Computed values

Y₃Os/amorphous SiO₂ stack
functional: r2SCAN with HSE06 band edges
remark: a learned potential made the glass; doubtful
hole barrier: 6.077 eV

film of Ag(111) on Mo₂B(101) (CuAl2 type)
functional: r2SCAN+rVV10
work of separation: 2.76 J/m²
work of adhesion (at most twice the metal's surface energy): 2.48 J/m²
contact angle: 0 degrees
spacing: 2.21 Å

ScAl₃(110) (Pm-3m)/CuAlTe₂(110) (I-42d) stack
functional: r2SCAN+rVV10 with HSE06 band edges
remark: this method failed a lab check: a barrier's change between two metals on one substrate
electron barrier: 1.38 eV
hole barrier: 0.73 eV

AuAl2 on AlGaAs2(110)
functional: r2SCAN with HSE06 band edges
remark: this method failed a lab check: a barrier's change between two contacts on one III–V crystal; this method failed a lab check: a barrier's change between two nitrides or other such compounds on Si or Ge
electron barrier: 0.97 eV
hole barrier: 0.77 eV

InAs₁₋ₓPₓ (x = 0.5)/InAs₁₋ₓPₓ (x = 0.6875) heterojunction on InAs(001)
functional: HSE06 with spin–orbit coupling
electron barrier from the first layer into the second: 0.082 eV
hole barrier from the first layer into the second: 0.036 eV
calculated first layer's gap: 0.652 eV
calculated second layer's gap: 0.770 eV

amorphous Si0.9Mg0.1O1.16N0.5 on GaN
functional: r2SCAN
remark: a learned potential made the glass
insulator density: 2.486 g/cm³
insulator's optical permittivity: 2.625

CuAl₂(101) (I4/mcm)/La₂SiO₅(10-1) (P2₁/c) interface
functional: r2SCAN+rVV10
shortest distance across: 1.83 Å
interface dipole: 2.16 eV

Ta₂GaC(0001) (P6₃/mmc)/CsS(011) (Immm) interface
functional: r2SCAN+rVV10
shortest distance across: 2.50 Å
interface dipole: 1.92 eV